Within r²SCAN, chlorine incorporated in place of oxygen in an amorphous InGaZnO4 network quenched at 3 kelvin per picosecond (first coordination shell of the O site before defect formation: Ga 1.85 Å, Zn 1.96 Å, In 2.16 Å, In 2.38 Å) (remark: a learned potential made the glass; not checked against measurements; one site in one model) is found to have a Fermi level, counted upwards from the conduction band minimum, at which the ion takes two electrons and parts into a neutral O vacancy and a distant ion (charge +1) of 0.39 eV.
Within HISS, Cl on O's site in amorphous In-Ga-Zn oxide (In:Ga:Zn = 1:1:2) (at an O site originally bonded to Zn at 1.98 Å, In at 2.11 Å, Zn at 2.13 Å, In at 2.21 Å) (remark: a learned potential made the glass; not checked against measurements; one site in one model; includes a lasting rearrangement of the glass) is found to have a Fermi level, counted upwards from the conduction band minimum, at which the ion takes two electrons and parts into a neutral O vacancy and a distant ion (charge +1) of 0.12 eV.
Within HSE06 (relaxed in HSE06), substitutional F on the O site in amorphous Ga-Zn-O (Ga:Zn = 5:1) (at an O site with original Ga–O bond lengths of 1.84, 1.88 and 1.90 Å) (remark: a learned potential made the glass; not checked against measurements; one site in one model) is found to have a Fermi level, counted upwards from the conduction band minimum, at which the ion takes two electrons and parts into a neutral O vacancy and a distant ion (charge +1) of 0.18 eV.
substitutional F on the O site in amorphous In-Zn-O (In:Zn = 1:3) (O site originally coordinated by three Zn at 1.95, 1.98 and 2.01 Å and one In at 2.22 Å) was studied in r²SCAN (remark: a learned potential made the glass; not checked against measurements; one site in one model), where its Fermi level, counted upwards from the conduction band minimum, at which the ion takes two electrons and parts into a neutral O vacancy and a distant ion (charge +1) equals 0.85 eV.
F_O in amorphous In-Ga-Zn-O (In:Ga:Zn = 2:1:1) (at an O site with original In–O bond lengths of 2.02, 2.06 and 2.12 Å) was studied in HSE06 (relaxed in HSE06) (remark: a learned potential made the glass; not checked against measurements; one site in one model), where its Fermi level, counted upwards from the conduction band minimum, at which the ion takes two electrons and parts into a neutral O vacancy and a distant ion (charge +1) equals 0.53 eV.
Within DD-PBE0, Cl_O in amorphous In-Ga-Zn-O (In:Ga:Zn = 1:4:1) (O site with Ga–O = 1.91 Å, Zn–O = 1.92 Å and In–O = 2.44 Å before defect formation) (remark: a learned potential made the glass; not checked against measurements; one site in one model) is found to have a Fermi level, counted upwards from the conduction band minimum, at which the ion takes two electrons and parts into a neutral O vacancy and a distant ion (charge +1) of 0.22 eV.
substitutional Cl on the O site in amorphous In-Ga-O (In:Ga = 1:1) (threefold O site in the pristine host, with Ga at 1.83 Å and In at 2.09 and 2.10 Å) was studied in r²SCAN (remark: a learned potential made the glass; not checked against measurements; one site in one model; includes a lasting rearrangement of the glass), where its Fermi level, counted upwards from the conduction band minimum, at which the ion takes two electrons and parts into a neutral O vacancy and a distant ion (charge +1) equals 1.00 eV.
Within HSE, Cl on O's site in amorphous In-Ga-Zn oxide (In:Ga:Zn = 2:3:1) (at an O site originally bonded to Ga at 1.84 Å, Ga at 1.85 Å, In at 2.16 Å) (remark: a learned potential made the glass; not checked against measurements; one site in one model) is found to have a Fermi level, counted upwards from the conduction band minimum, at which the ion takes two electrons and parts into a neutral O vacancy and a distant ion (charge +1) of -0.04 eV.
substitutional F on the O site in amorphous Ga-Zn-O (Ga:Zn = 1:2) (at an O site with original Zn–O bond lengths of 1.95, 1.97, 2.00 and 2.02 Å) was studied in HSE (remark: a learned potential made the glass; not checked against measurements; one site in one model; includes a lasting rearrangement of the glass), where its Fermi level, counted upwards from the conduction band minimum, at which the ion takes two electrons and parts into a neutral O vacancy and a distant ion (charge +1) equals 0.85 eV.
F_O in amorphous In-Ga-Zn-O (In:Ga:Zn = 1:1:4) (O site originally coordinated by three Zn at 1.91, 1.95 and 1.96 Å and one In at 2.18 Å) was studied in r²SCAN (remark: a learned potential made the glass; not checked against measurements; one site in one model), where its Fermi level, counted upwards from the conduction band minimum, at which the ion takes two electrons and parts into a neutral O vacancy and a distant ion (charge +1) equals 0.90 eV.
F_O in amorphous In-Ga-Zn-O (In:Ga:Zn = 1:2:1) (at an O site with original Ga–O bond lengths of 1.88, 1.93 and 1.98 Å) was studied in HISS (remark: a learned potential made the glass; not checked against measurements; one site in one model), where its Fermi level, counted upwards from the conduction band minimum, at which the ion takes two electrons and parts into a neutral O vacancy and a distant ion (charge +1) equals 0.51 eV.
F on O's site in amorphous In-Ga-Zn oxide (In:Ga:Zn = 3:1:2) (at an O site originally bonded to In at 2.09 Å, In at 2.10 Å, In at 2.15 Å) was studied in DD-PBE0 (remark: a learned potential made the glass; not checked against measurements; one site in one model), where its Fermi level, counted upwards from the conduction band minimum, at which the ion takes two electrons and parts into a neutral O vacancy and a distant ion (charge +1) equals 0.45 eV.
F on O's site in amorphous In-Ga oxide (In:Ga = 1:2) (at an O site originally bonded to Ga at 1.87 Å, Ga at 1.88 Å, Ga at 2.04 Å) was studied in HSE06 (relaxed in HSE06) (remark: a learned potential made the glass; not checked against measurements; one site in one model; includes a lasting rearrangement of the glass), where its Fermi level, counted upwards from the conduction band minimum, at which the ion takes two electrons and parts into a neutral O vacancy and a distant ion (charge +1) equals 0.64 eV.
Cl_O in amorphous In-Ga-Zn-O (In:Ga:Zn = 4:2:3) (on a host O site, original nearest neighbours Ga (1.89 Å), Ga (1.92 Å), In (2.29 Å) and In (2.30 Å)) was studied in HISS (remark: a learned potential made the glass; not checked against measurements; one site in one model; may include the glass's own relaxation), where its Fermi level, counted upwards from the conduction band minimum, at which the ion takes two electrons and parts into a neutral O vacancy and a distant ion (charge +1) equals 0.34 eV.
F on O's site in amorphous In-Ga-Zn oxide (In:Ga:Zn = 2:1:3) (at an O site originally bonded to In at 2.05 Å, Zn at 2.16 Å, In at 2.28 Å, In at 2.29 Å) was studied in HSE (remark: a learned potential made the glass; not checked against measurements; one site in one model), where its Fermi level, counted upwards from the conduction band minimum, at which the ion takes two electrons and parts into a neutral O vacancy and a distant ion (charge +1) equals 0.77 eV.
substitutional F on the O site in amorphous In-Ga-O (In:Ga = 1:5) (at an O site with original Ga–O bond lengths of 1.84, 1.84 and 1.92 Å) was studied in HSE06 (relaxed in HSE06) (remark: a learned potential made the glass; not checked against measurements; one site in one model; it settled at another place or with other bonds; includes a lasting rearrangement of the glass), where its Fermi level, counted upwards from the conduction band minimum, at which the ion takes two electrons and parts into a neutral O vacancy and a distant ion (charge +1) equals 0.32 eV.
Cl_O in amorphous In-Ga-Zn-O (In:Ga:Zn = 4:1:1) (fourfold O site in the pristine host, with Zn at 1.96 Å and In at 2.09, 2.14 and 2.20 Å) was studied in HISS (remark: a learned potential made the glass; not checked against measurements; one site in one model; includes a lasting rearrangement of the glass), where its Fermi level, counted upwards from the conduction band minimum, at which the ion takes two electrons and parts into a neutral O vacancy and a distant ion (charge +1) equals 0.68 eV.
Within r²SCAN, F_O in amorphous In-Ga-Zn-O (In:Ga:Zn = 10:1:1) (fourfold O site in the pristine host, with Zn at 2.03 Å and In at 2.13, 2.16 and 2.37 Å) (remark: a learned potential made the glass; not checked against measurements; one site in one model; includes a lasting rearrangement of the glass) is found to have a Fermi level, counted upwards from the conduction band minimum, at which the ion takes two electrons and parts into a neutral O vacancy and a distant ion (charge +1) of 0.80 eV.
substitutional F on the O site in amorphous Ga-Zn-O (Ga:Zn = 1:1) (at an O site with original Ga–O bond lengths of 1.85, 1.86 and 1.87 Å) was studied in r²SCAN (remark: a learned potential made the glass; not checked against measurements; one site in one model), where its Fermi level, counted upwards from the conduction band minimum, at which the ion takes two electrons and parts into a neutral O vacancy and a distant ion (charge +1) equals -0.06 eV.
Within DD-PBE0, substitutional F on the O site in amorphous In-Zn-O (In:Zn = 2:1) (threefold O site in the pristine host, with Zn at 1.90 Å and In at 2.05 and 2.08 Å) (remark: a learned potential made the glass; not checked against measurements; one site in one model; includes a lasting rearrangement of the glass) is found to have a Fermi level, counted upwards from the conduction band minimum, at which the ion takes two electrons and parts into a neutral O vacancy and a distant ion (charge +1) of 0.40 eV.
Within HISS, F_O in amorphous In-Ga-Zn-O (In:Ga:Zn = 3:2:1) (first coordination shell of the O site before defect formation: Ga 1.89 Å, Zn 1.94 Å, In 2.18 Å, In 2.49 Å) (remark: a learned potential made the glass; not checked against measurements; one site in one model) is found to have a Fermi level, counted upwards from the conduction band minimum, at which the ion takes two electrons and parts into a neutral O vacancy and a distant ion (charge +1) of 0.57 eV.
Within HSE, F on O's site in amorphous Ga-Zn oxide (Ga:Zn = 1:5) (at an O site originally bonded to Ga at 1.87 Å, Zn at 2.02 Å, Zn at 2.03 Å, Zn at 2.12 Å) (remark: a learned potential made the glass; not checked against measurements; one site in one model; includes a lasting rearrangement of the glass) is found to have a Fermi level, counted upwards from the conduction band minimum, at which the ion takes two electrons and parts into a neutral O vacancy and a distant ion (charge +1) of 0.66 eV.
F_O in amorphous In-Ga-Zn-O (In:Ga:Zn = 5:1:3) (threefold O site in the pristine host, with Ga at 1.85 Å and Zn at 1.94 and 1.95 Å) was studied in HSE (remark: a learned potential made the glass; not checked against measurements; one site in one model; a lower form exists), where its Fermi level, counted upwards from the conduction band minimum, at which the ion takes two electrons and parts into a neutral O vacancy and a distant ion (charge +1) equals 1.09 eV.
Within HISS, F on O's site in amorphous In-Ga-Zn oxide (In:Ga:Zn = 2:1:2) (at an O site originally bonded to Zn at 1.98 Å, In at 2.08 Å, In at 2.09 Å) (remark: a learned potential made the glass; not checked against measurements; one site in one model) is found to have a Fermi level, counted upwards from the conduction band minimum, at which the ion takes two electrons and parts into a neutral O vacancy and a distant ion (charge +1) of 0.33 eV.
Cl_O in amorphous In-Ga-Zn-O (In:Ga:Zn = 3:1:1) (on the O site with neighbors Zn (1.96 Å), Zn (2.06 Å), In (2.08 Å) and Zn (2.14 Å) in the pristine host) was studied in DD-PBE0 (remark: a learned potential made the glass; not checked against measurements; one site in one model), where its Fermi level, counted upwards from the conduction band minimum, at which the ion takes two electrons and parts into a neutral O vacancy and a distant ion (charge +1) equals 0.47 eV.